* Mg3ZnO4 (Pmmm), -3% axial strain in the [100] direction: HSE06@PBE theoretical lowest direct band-gap energy E_dir 5.444 eV
* MoWTe4 (P-6m2): HSEsol theoretical bandgap energy 1.15 eV
* VSn2S6 (P-3m1), +1.5% axial strain in the [0001] direction: r²SCAN+rVV10 DOS within ~0.2 eV of E_F 0.284 states/eV per atom, DOS spin polarization near E_F 95.00 %, largest local magnetic moment (spin contribution) 1.367 μB
* LaBi2O4Cl (P4/mmm): MACE-MPA-0 (machine-learned potential) cell volume per atom 18.5 Å³ per atom
* WMoS4, sheet, +2% biaxial strain in its plane: HSE06 theoretical lowest direct band-gap energy E_dir 2.121 eV
* TiMoC2 (R-3m), +2.4% uniaxial strain along [0001]: PBE cell volume per atom 10.4 Å³ per atom
* Mg2PdZn (P4/mmm), -0.5% axial strain in the [001] direction: PBEsol (remark: without LO-TO splitting) highest optical phonon frequency at Γ 300 cm-1
* Mg2CdSnO4 (Pm), at a pressure of 4 GPa: rev-vdW-DF2 (remark: doubtful: the cells may differ in a second way, such as a distortion that only some of them made, so their differences needn't come from the stated change) cell volume per atom 12.3 Å³ per atom
* In2Ga2P3F3 (R3): PET-MAD-S 1.6 (machine-learned potential) ΔE_f -1.00 eV atom⁻¹
* FePt2Ni (Pmmm), -1.2% axial strain in the [001] direction: EAM (force field) cell volume per atom 12.7 Å³ per atom
* WTiRu2O8 (P2/m): PBEsol DOS within ~0.4 eV of E_F 0.519 states/eV per atom
* TiAl3-type Pd3Ta: PBE (remark: without LO-TO splitting) highest optical phonon frequency at Γ 210 cm-1
* MoWP2Cl2 (P-6m2), on the lattice of MoWP2Br2: LDA DOS within ~0.2 eV of E_F 0.920 states/eV per atom
* MgB2ZrO6 (R-3), ε_biax = -2.25% in the (0001) plane: PBEsol strain perpendicular to the (0001) plane 2.151 %
* Mo2Cr2CN3 (P3m1), +0.5% biaxial strain in the (10-10) plane: r²SCAN (remark: doubtful) DOS within ~0.2 eV of E_F 0.456 states/eV per atom
* Al2PAs (R3m), ε_biax = +1% in the (0001) plane: r²SCAN+D3(BJ) E_strain 2.442 meV per atom, average in-plane normal stress (+ tensile, − compressive) 1.850 GPa
* RbCdF3 (rubidium cadmium trifluoride) (Pm-3m), using the RbZnF3 cell parameters: r²SCAN+D4 (remark: without LO-TO splitting) highest optical phonon frequency at Γ 675 cm-1
* CdSn2ZnO4 (P4mm), at a pressure of 3 GPa: LDA (remark: doubtful) electron effective mass m* 0.98 mₑ
* In2Ga2Sb3P (R3m): PBE cell volume per atom 30.9 Å³ per atom
* Cu2InGaO4 (P2/m): MACE-MPA-0+D3(BJ) (machine-learned potential) Voigt–Reuss–Hill shear modulus 45.05 GPa, Young's modulus E in the Hill approximation 121.6 GPa, Hill-averaged Poisson ratio 0.349, polycrystalline longitudinal sound velocity 5.607 km/s, transverse sound velocity v_t of the polycrystalline aggregate 2.698 km/s, elastic Debye temperature θ_D 388.1 K
* GeSi5N8 (I-4), -3% biaxial strain in the (001) plane: PBE (remark: doubtful) electron effective mass m* 0.93 mₑ
* delta-TaN (Fm-3m): r²SCAN DOS at the Fermi level 0.408 states/eV per atom, average v_F 9.711 10⁵ m/s
* ZrNBr (zirconium nitride bromide), freestanding sheet: PBEsol theoretical lowest direct band-gap energy E_dir 1.983 eV
* CdGe2SiTe5 (P3m1), -2.4% biaxial strain in the (0001) plane: r²SCAN+rVV10 DOS within ~0.2 eV of E_F 0.503 states/eV per atom
* FeIrMn2 (Fm-3m): SevenNet-0 (machine-learned potential) ΔE_f -0.08 eV atom⁻¹
* Ga3PAsSb (Imm2): PET-OMAD-S+D3(BJ) (machine-learned potential) lowest zone-centre optic mode frequency (negative when imaginary) 56.67 cm-1
* PNbSe4 (Cmmm): PBE ΔE_f -0.18 eV atom⁻¹
* WS2, sheet, +1% biaxial strain in its plane: CHGNet 0.3.0 (machine-learned potential) E_strain 1.849 meV per atom, mean in-plane stress (σ_xx + σ_yy)/2 (negative in compression) 0.871 N/m
* Ge5C3 (P-43m), using the Si5C3 cell parameters: r²SCAN+D3(BJ) DOS within ~0.2 eV of E_F 0.046 states/eV per atom
* Sn2ZrPbO6 (Fm-3m): optB88-vdW m_h* (harmonic average over directions) 0.483 mₑ
* Al3In2As3Sb2 (Cm): PBE cell volume per atom 28.6 Å³ per atom
* Sc2YAlO6 (P-6m2), at 16 GPa: r²SCAN (remark: doubtful) m_h* (harmonic average over directions) 1.964 mₑ